Simulation summary

Q: What does LDA give for TiAl3N4 (Pm-3m)?
A: The E_form is -1.84 eV per atom.

Task: estimate the PBEsol result for Ge5SiN8 (No. 216) (+1.5% biaxial strain in the (111) plane).
Answer: lowest zone-center optical phonon frequency (negative if imaginary) 138.8 1/cm, Tr(κL)/3 at room temperature 33.61 W/m·K, κph(300 K) perpendicular to the c axis 32.97 W/m·K, c-axis κ_lat at room temperature 34.88 W/m·K and isotropic average of the lattice thermal conductivity tensor at room temperature in the absence of isotopic disorder 35.21 W/m·K

Q: What does LDA give for RbHCl2 (No. 140)?
A: The computed band-gap energy is 5.05 eV.

Q: What does r2SCAN give for AgCuBi (No. 107)?
A: The electronic density of states near the Fermi level (within about 0.2 eV) is 0.282 states/eV per atom and the average vF is 11.28 10⁵ m/s.

Task: estimate the r2SCAN result for BeCN2 (I-4m2) (remark: doubtful).
Answer: hole eff. mass (directional harmonic avg.) 0.760 m0

Q: What does BEEF-vdW give for N (No. 2)?
A: The lowest zone-center optical phonon frequency (negative if imaginary) is 62.82 1/cm.

Task: estimate the LDA result for SrCu2O3 (Cmmm).
Answer: mean atomic volume 12.7 Å^3/atom

Q: What does PBEsol on HSE06 bands + SOC give for CdZnS2 (No. 156) (+2% biaxial strain in the (0001) plane)?
A: The μn (directional avg., T = 300 K) is 335.6 cm²/Vs, the μn (∥ strain plane, avg., 300 K) is 328.7 cm²/Vs, the cross-plane electron mobility (normal to the strained plane, 300 K) is 349.3 cm²/Vs, the 300 K hole mobility μp, avg. over crystal directions is 21.82 cm²/Vs, the average μh in the strain plane at room temperature is 23.94 cm²/Vs and the mobility of holes along the normal to the strained plane at room temperature is 17.58 cm²/Vs.

Task: estimate the HSE06 result for Y6CN2O3 (No. 12).
Answer: mean atomic volume 14.4 Å^3/atom

Q: What does r2SCAN+D3(BJ) give for K2In2SiGe3O12 (No. 1)?
A: The average electron effective mass is 0.36 m0.

Q: What does PBEsol give for AlPdAu6 (I4/mmm) (on the lattice of MgPdAu6)?
A: The electronic density of states near the Fermi level (within about 0.2 eV) is 0.301 states/eV per atom.

Q: What does r2SCAN+D3(BJ) give for SnI4 (No. 215) (remark: without LO-TO splitting)?
A: The highest optical phonon frequency at Γ is 204 1/cm.